Simulation summary

Compound & Case & Theory & Remark & log10 of the reaction rate per free site in s⁻¹ from the gas at 1 Torr and 400 °C & log10 of the reaction rate per free site in s⁻¹ from the gas at 1 Torr and 600 °C & log10 of the reaction rate per free site in s⁻¹ from the gas at 1 Torr and 800 °C & log10 of the reaction rate per free site in s⁻¹ from the gas at 1 Torr and 1000 °C & log k (base 10, s⁻¹) referenced to the adsorbed state, T = 400 °C & log k (base 10, s⁻¹) referenced to the adsorbed state, T = 600 °C \\
\hline
otherwise H-covered Si(001)-2×1 & reaction SiH2Cl2(g) → SiHCl2* + H* (dissociative adsorption) at the two atoms of one dimer (bare Si and bare Si), 2.36 nm² cell & transition-state theory on r2SCAN+rVV10 & this method missed its lab check on barriers & 2.5 & 2.2 & 2.1 & 2.1 & 11.2 & 11.4 \\